CuBiOTe(100) (P4/nmm, tetragonal), 6.0 Å thick film by PBE -> computed band gap 0.00 eV; vs expt.: bulk CuBiOTe (P4/nmm): band gap = 0.4 eV (approximate value)